According to PBEsol on HSE06 geometries, the model's 100 Si atoms bonded to four Si in the Si in a stack of Si2N2O layer on the (001) surface of silicon (remark: atoms' shifts narrowly missed their lab check; one small model of the interface; the frozen core made Si's shifts 12% too large in test molecules) has a mean initial-state Si 2p binding energy shift relative to the average in the Si interior of -0.03 eV, a lowest initial-state shift ΔEB of the Si 2p level relative to its mean in the interior of the silicon of -0.46 eV and a highest initial-state silicon 2p binding energy minus the corresponding mean inside the Si of 0.37 eV.
According to PBEsol on HSE06 geometries, the model's 23 Si atoms bonded to four O in the amorphous SiO2 in a stack of 4H-SiC/SiO2 heterostructure formed on the polar faces (model no. 2) (remark: atoms' shifts narrowly missed their lab check; one small model of the interface; the frozen core made Si's shifts 12% too large in test molecules; includes this model's interface dipole) has a mean initial-state Si 2p binding-energy shift (relative to the mean line inside the 4H-SiC) of 0.92 eV, a lowest initial-state Si 2p binding-energy shift (relative to the mean line inside the 4H-SiC) of 0.53 eV and a highest initial-state Si 2p binding-energy shift (relative to the mean line inside the 4H-SiC) of 1.31 eV.